Calculated properties

| formula | system | theory | remark | result |
|---|---|---|---|---|
| low-density a-InGaZnO$_{4}$ (ρ = 4.75 g/cm³) | Zn atom (bonded to 4 O; 3.27 Å from the defect) at an O vacancy with one H 4.3 Å away (charge +1; as H on metal; the missing O was bonded to 2 In and 1 Ga; the metals nearest to the vacant site are Ga at 1.9 Å, In at 2.4 Å, In at 2.9 Å, Zn at 3.3 Å and Zn at 4.0 Å) | LAK on r²SCAN geometries | such values missed their lab check; a learned potential made the glass | quadrupole coupling C_Q of ⁶⁷Zn 43.6 MHz |
| amorphous indium gallium zinc oxide with an atomic ratio of In:Ga:Zn = 2:1:2 | Zn atom (neighbours O at 1.89, 2.04 and 2.08 Å; H at 1.64 Å; nearest metal In at 2.79 Å; 1.64 Å from the defect) at interstitial H (charge -1; as H on metal; nearest metals Zn at 1.6 Å, In at 2.1 Å, In at 2.6 Å, In at 3.0 Å and In at 3.4 Å) | DFT-r2SCAN | such values missed their lab check; a learned potential made the glass; usually not the lowest form at this charge | quadrupole coupling C_Q of ⁶⁷Zn -21.0 MHz; field-gradient asymmetry η 0.50 |
| amorphous In-Ga-Zn oxide (In:Ga:Zn = 1:1:4) | Zn atom (bonded to 4 O; 3.23 Å from the defect) at interstitial H (charge -1; as a hydroxyl; nearest metals Ga at 2.4 Å, Ga at 2.6 Å, Ga at 2.6 Å, Zn at 2.7 Å and Zn at 2.8 Å) | HSE06 on r²SCAN geometries | such values missed their lab check; a learned potential made the glass; it may ionize in a larger cell; metals trap two of the electrons, and in HSE06 such forms are almost never as stable as charge +1; includes a lasting rearrangement of the glass | quadrupole coupling C_Q of ⁶⁷Zn -8.8 MHz |
| amorphous indium gallium zinc oxide with an atomic ratio of In:Ga:Zn = 5:1:3 | Zn atom (bonded to 5 O at 2.02 to 2.17 Å), non-defective cell, melt-quench realization 6 | LAK on r²SCAN geometries | such values missed their lab check; a learned potential made the glass | quadrupole coupling C_Q of ⁶⁷Zn 15.4 MHz |
| amorphous Ga-Zn-O with Ga:Zn = 1:1 | Zn atom (bonded to 4 O; 3.63 Å from the defect) at interstitial H (charge -1; as H on metal; nearest metals Zn at 1.7 Å, Ga at 1.8 Å, Zn at 3.1 Å, Zn at 3.2 Å and Ga at 3.2 Å) | HSE06 on r²SCAN geometries | such values missed their lab check; a learned potential made the glass; usually not the lowest form at this charge; the sign means little, as η is near 1 | quadrupole coupling C_Q of ⁶⁷Zn -30.9 MHz |
| amorphous In-Zn-O with In:Zn = 2:1 | Zn atom (bonded to 4 O at 1.94 to 2.14 Å), non-defective cell, melt-quench realization 5 | r²SCAN with semicore states | such values missed their lab check; a learned potential made the glass | quadrupole coupling C_Q of ⁶⁷Zn 33.2 MHz |
| amorphous In-Ga-Zn oxide (In:Ga:Zn = 2:1:3) | Zn atom (bonded to 4 O; 3.11 Å from the defect) at interstitial H (charge -1; as H on metal; nearest metals Zn at 1.7 Å, Zn at 1.9 Å, Zn at 2.5 Å, Zn at 2.8 Å and Zn at 3.1 Å) | HSE06 on r²SCAN geometries | such values missed their lab check; a learned potential made the glass; usually not the lowest form at this charge; includes a lasting rearrangement of the glass | quadrupole coupling C_Q of ⁶⁷Zn -20.6 MHz |
| amorphous In-Zn-O with In:Zn = 1:3 | Zn atom (bonded to 5 O; 3.39 Å from the defect) at an O vacancy holding one H (charge +1; as H on metal; the missing O was bonded to 1 In and 3 Zn; nearest metals Zn at 1.8 Å, In at 2.1 Å, Zn at 2.5 Å, Zn at 2.6 Å and Zn at 2.9 Å) | DFT-r2SCAN | such values missed their lab check; a learned potential made the glass; the sign means little, as η is near 1 | quadrupole coupling C_Q of ⁶⁷Zn -20.1 MHz; field-gradient asymmetry η 0.94 |
| amorphous Ga-Zn oxide (Ga:Zn = 5:1) | Zn atom (bonded to 4 O; 3.97 Å from the defect) at an O vacancy (charge 0; the missing O was bonded to 3 Ga; nearest metals Ga at 1.5 Å, Ga at 1.6 Å, Ga at 2.1 Å, Ga at 3.6 Å and Ga at 3.7 Å) | LAK on r²SCAN geometries | such values missed their lab check; a learned potential made the glass | quadrupole coupling C_Q of ⁶⁷Zn 27.3 MHz |
| amorphous indium gallium zinc oxide with an atomic ratio of In:Ga:Zn = 1:3:6 | Zn atom (bonded to 5 O; to 4 O without the defect; 2.28 Å from the defect) at an O vacancy (charge +2; the missing O was bonded to 1 In and 3 Zn; nearest metals Zn at 2.2 Å, Zn at 2.2 Å, Zn at 2.3 Å, In at 2.4 Å and Zn at 3.0 Å) | LAK on r²SCAN geometries | such values missed their lab check; a learned potential made the glass; includes a lasting rearrangement of the glass | quadrupole coupling C_Q of ⁶⁷Zn 13.7 MHz |
| amorphous indium gallium zinc oxide with an atomic ratio of In:Ga:Zn = 2:1:1 | Zn atom (bonded to 5 O; 2.62 Å from the defect) at an O vacancy with one H 3.7 Å away (charge -1; as H on metal; the missing O was bonded to 1 In, 1 Ga and 1 Zn; the metals nearest to the vacant site are In at 2.2 Å, In at 2.6 Å, Ga at 3.3 Å, Zn at 3.6 Å and Ga at 3.8 Å) | DFT-r2SCAN | such values missed their lab check; a learned potential made the glass; it may ionize in a larger cell; metals trap two of the electrons, and in HSE06 such forms are almost never as stable as charge +1; includes a lasting rearrangement of the glass | quadrupole coupling C_Q of ⁶⁷Zn 22.0 MHz; field-gradient asymmetry η 0.37 |
| amorphous In-Zn-O with In:Zn = 1:2 | Zn atom (bonded to 5 O; to 4 O without the defect; 3.44 Å from the defect) at interstitial H (charge -1; as a hydroxyl; nearest metals Zn at 2.4 Å, In at 2.5 Å, Zn at 2.6 Å, In at 2.7 Å and Zn at 2.7 Å) | HSE06 on r²SCAN geometries | such values missed their lab check; a learned potential made the glass; it may ionize in a larger cell; metals trap two of the electrons, and in HSE06 such forms are almost never as stable as charge +1 | quadrupole coupling C_Q of ⁶⁷Zn 14.3 MHz |